PBEsol run on HgCd2Mg2S5 in R3m finished: mean electron mass = 0.13 electron masses
HSE06@PBE run on Ga5AlP3As3 in Cm, +1% uniaxial strain along [100] finished: calculated smallest direct gap = 1.867 eV
GFN1-xTB (tight binding) run on GeSi2N4 in R3m, +2.4% biaxial strain parallel to (11-20) finished: energy relative to the unstrained cell = 15.71 meV/atom, mean in-plane stress, positive in tension = 10.66 GPa
LDA run on WZrS2Te2 in P-6m2, +0.5% biaxial strain in the (0001) plane finished: density of states within about 0.2 eV of the Fermi level = 0.402 states/eV per atom
PBE+U run on Fe11CuO17 in Cm finished: energy of formation = -1.6 eV per atom
PBEsol run on GeSe, sheet, uniaxially strained by +3% along a shortest lattice vector (remark: doubtful: the k-points may have missed a band edge, or a crossing of bands) finished: calculated smallest direct gap = 0.939 eV
PBE run on TiWNb2O8 in Pm, +1.6% biaxial strain parallel to (001) (remark: doubtful) finished: energy relative to the unstrained cell = 4.717 meV/atom
MS2 run on PtSSe, sheet, +1.6% biaxial strain in its plane (remark: doubtful) finished: electron affinity = 4.1 eV
rigid-ion Morse (force field) run on Zr2SrBaO6 in Fm-3m, (001) biaxial strain, ε_∥ = -2.4%, ε_⊥ = 0 finished: energy relative to the unstrained cell = 27.02 meV/atom, mean in-plane stress, positive in tension = -13.34 GPa
PBEsol run on MoTi3ZrN5 in R3m finished: density of states within about 0.2 eV of the Fermi level = 0.390 states/eV per atom
RPBE run on NiPdFeMn in Pmm2 finished: net moment = 1.9 μB per atom
PET-MAD-S 1.6 (machine-learned potential) run on WAu2S4 in Ima2 (remark: doubtful: it includes the strain energy of another functional's geometry) finished: energy of formation = -0.1 eV per atom
PBEsol run on PbB2SnO6 in R-3 finished: volume = 12 Å³ per atom
PBEsol run on layered LiNiO2 in R-3m, on the lattice of LiMoO2 finished: density of states at the Fermi level = 0.512 states/eV per atom, mean Fermi velocity = 2.069 10⁵ m/s, spin polarisation near the Fermi level = 100 %, largest spin moment on one atom = 0.743 μB
WC run on IrCo2Ni in P4/mmm finished: density of states within about 0.2 eV of the Fermi level = 1.533 states/eV per atom, mean Fermi velocity = 2.577 10⁵ m/s, spin polarisation near the Fermi level = -33.68 %, largest spin moment on one atom = 1.538 μB
PBE run on TiSiC2 in Cm, -0.8% biaxial strain parallel to (001) finished: hole mass (harmonic mean over directions) = 0.890 m_e, energy relative to the unstrained cell = 1.595 meV/atom, mean in-plane stress, positive in tension = -2.717 GPa
LDA run on BiI3 in P-3 finished: mean electron mass = 0.47 electron masses
RPBE run on Al2Ga3InN6 in Cm, +2% [010] uniaxial strain finished: calculated band gap = 2.0 eV
SCAN run on Cu2CeGe2 in I4/mmm (remark: doubtful) finished: density of states within about 0.2 eV of the Fermi level = 1.033 states/eV per atom, spin polarisation near the Fermi level = 76.40 %
HSE06 run on CdCaCl4, sheet, -3% in-plane uniaxial strain perpendicular to the shortest lattice vector finished: calculated band gap = 5.5 eV
PBE run on LaSrAgTeO6 in F-43m finished: energy of formation = -1.7 eV per atom
PBEsol run on MoTiBa2O6 in P4/mmm finished: density of states within about 0.2 eV of the Fermi level = 0.261 states/eV per atom
PET-OMat-S (machine-learned potential) run on TaNb2P3 in Amm2 (remark: without LO-TO splitting) finished: top optical phonon = 380 cm⁻¹
r2SCAN run on ZrBr2, sheet finished: mean distance to the nearest neighbour = 2.763 Å, height between the outermost atoms = 4.098 Å, lattice constant a = 3.489 Å, lattice constant b = 6.485 Å, mean distance from the Br site to its 3 nearest neighbours = 2.793 Å
r2SCAN run on AlInScN3 in Imm2, -1% [001] uniaxial strain finished: calculated smallest direct gap = 2.722 eV
SCAN run on ordered Hf0.25Ti0.75O2 in Pm, (001) biaxial strain, ε_∥ = +2%, ε_⊥ = 0 finished: hole mass (harmonic mean over directions) = 2.401 m_e
WC run on LaBa2AsO6 in Fm-3m finished: volume = 15 Å³ per atom
PBEsol run on ZrAgTeSe in R3m, at 8 GPa finished: calculated band gap = 0.0 eV
GW (G0W0 from PBE) run on Cs4PCl in P-6m2 finished: calculated band gap = 1.1 eV
MACE-MPA-0 (machine-learned potential) run on Ni3Fe3Se8 in C2/m finished: volume = 17 Å³ per atom
TPSS run on ordered Hf0.75Zr0.25O2 in P-4m2 (remark: doubtful) finished: hole mass (harmonic mean over directions) = 1.237 m_e
PBE+D3(BJ) run on Pt3TiSSe7 in P3m1 finished: density of states within about 0.4 eV of the Fermi level = 0.294 states/eV per atom, spin polarisation near the Fermi level = 10.42 %, largest spin moment on one atom = 0.122 μB